BiSbTe3 (R-3m), sheet, 1 layer by optB88-vdW (remark: doubtful: it includes the strain energy of another functional's geometry) → formation energy from the elements -0.09 eV per atom
InGa2N3 (Cmc21), (100) surface, 9.9 Å film by revPBE+D3(BJ) → calculated band gap E_g 1.35 eV
Rb2FCl (P4/mbm) by DFT (PBE) → formation energy from the elements -2.23 eV per atom
ordered W0.6Mo0.4(110) slab (C2/m), 8.4 Å thick film by PET-OMAD-S (machine-learned potential) → surface energy σ 3.45 J/m²
Al6Te3Se2S, isolated sheet by HSEsol (remark: doubtful: it includes the strain energy of another functional's geometry) → mixing energy relative to isostructural Al2TeSe and Al2TeS sheets -2.141 meV per atom
Ge2SiN4 (I-42d), neutral Ge vacancy, 28-atom cell by r2SCAN meta-GGA (remark: doubtful) → largest atomic spin magnetic moment 0.544 μ_B
RhCo (R-3m), (10-10) surface, 3.8 Å film by PET-OMat-S (machine-learned potential) → surface energy σ 2.26 J/m²
ordered CdS0.5Te0.5(11-20) slab (P3m1), 4.3 Å thick film by DFT (PBEsol) → average nearest-neighbor distance 2.518 angstrom, extent of the slab's atomic coordinates along the surface normal 3.080 angstrom, shortest interatomic distance 2.443 angstrom